First-principles data

Q: What does TASK give for K3RbHgP2 (No. 160)?
A: The calculated smallest direct gap is 2.603 eV.

Task: estimate the rMS-RPBEl result for SrTiNiAs2 (No. 119) (remark: doubtful: it includes the strain energy of another functional's geometry).
Answer: energy of formation -0.9 eV per atom

Q: What does BEEF-vdW give for BaPdPb3 (No. 107)?
A: The energy of formation is -0.4 eV per atom.

Task: estimate the PET-MAD-S 1.6 (machine-learned potential) result for Cu4Al3 (No. 12) (remark: doubtful: it relaxed to a cell whose proportions differ from the given one's by over 8%).
Answer: energy of formation -0.2 eV per atom

Task: estimate the GGA-PBEsol result for MgCd2HgTe4 (P3m1) (P3m1 order with 30% unlike pairs).
Answer: energy relative to the P3m1 order with 20% unlike pairs -0.481 meV/atom

Task: estimate the r²SCAN result for Al3LuSc2O9 (No. 156).
Answer: mean electron mass 0.80 electron masses

Q: What does MACE-MPA-0 (machine-learned potential) give for K2Ag2TiS4 (No. 1)?
A: The bulk modulus is 14 GPa.

Q: What does PBEsol+DMFT give for Hf2FeGe (No. 63)?
A: The largest lasting moment of a d shell in the paramagnet is 0.390 μB, the largest instantaneous moment of a d shell is 1.751 μB and the mass enhancement of the quasiparticles is 1.389.